DFT results

HfAl (Cmcm), ideal stoichiometry by PBEsol + transition-state theory with r²SCAN vibrations (remark: the same calculation in r2SCAN missed its lab check on diffusion in compounds; a lower path may exist) -> Arrhenius activation energy of the b-axis net-transport diffusion coefficient (not the tracer one) of Hf at 300 °C 4.83 eV, log10 of the mass-transport (non-tracer) diffusion coefficient of Hf along the b axis in cm²/s at 100 °C -65.2, log10 of the mass-transport (non-tracer) diffusion coefficient of Hf along the b axis in cm²/s at 300 °C -42.4, log10 of the mass-transport (non-tracer) diffusion coefficient of Hf along the b axis in cm²/s at 400 °C -36.1
HfSi (Pnma), ideal stoichiometry by r²SCAN + transition-state theory with r²SCAN vibrations (remark: this method missed its lab check on diffusion in compounds; a lower path may exist) -> activation energy for net-transport (non-tracer) diffusion of Hf along the c axis at 300 °C 6.09 eV, log10 of the mass-transport (non-tracer) diffusion coefficient of Hf along the c axis in cm²/s at 100 °C -82.2, log10 of the mass-transport (non-tracer) diffusion coefficient of Hf along the c axis in cm²/s at 300 °C -53.6, log10 of the mass-transport (non-tracer) diffusion coefficient of Hf along the c axis in cm²/s at 400 °C -45.6, D$_{0}$,c(Hf), net-transport diffusivity, not tracer 0.9 cm²/s, V$_{a}$ of D_Hf parallel to the c-axis (net-transport diffusivity, not tracer) 1.60 atomic volumes
HfSi$_{2}$ (Cmcm), Hf excess of 0.2 at.% by PBEsol + transition-state theory with r²SCAN vibrations (remark: the same calculation in r2SCAN missed its lab check on diffusion in compounds; a lower path may exist) -> local Arrhenius slope at 300 °C, as an activation energy, of the net-transport (not tracer) diffusivity of Hf in the a direction 2.15 eV, log10 D_Hf (cm²/s) at 100 °C, ∥ a, net transport, not tracer -35.6, log10 D_Hf (cm²/s) at 300 °C, ∥ a, net transport, not tracer -25.5, log10 D_Hf (cm²/s) at 400 °C, ∥ a, net transport, not tracer -22.6
Hf2Si (I4/mcm), 0.2 at.% excess Si by RPBE + transition-state theory with r²SCAN vibrations (remark: the same calculation in r2SCAN missed its lab check on diffusion in compounds; a lower path may exist) -> Arrhenius activation energy of the basal-plane mass-transport diffusion coefficient of Hf (not the tracer coefficient) at 300 °C 4.54 eV, lg(D$_{⊥c}$/(cm²/s)) of Hf, net-transport non-tracer diffusivity, T = 100 °C -62.6, lg(D$_{⊥c}$/(cm²/s)) of Hf, net-transport non-tracer diffusivity, T = 300 °C -41.3, lg(D$_{⊥c}$/(cm²/s)) of Hf, net-transport non-tracer diffusivity, T = 400 °C -35.3